Simulation summary

Within HSE06+SOC, free holes in Hg₂Cr₂O₈·H₂O (C2/c) is found to have a 600 K Seebeck coefficient when doped to 1e+18 carriers per cubic centimeter of 768 μV K⁻¹, a 600 K Seebeck coefficient when doped to 1e+19 carriers per cubic centimeter of 570 μV K⁻¹, a 600 K Seebeck coefficient when doped to 1e+20 carriers per cubic centimeter of 372 μV K⁻¹ and a 600 K Seebeck coefficient when doped to 1e+21 carriers per cubic centimeter of 174 μV K⁻¹.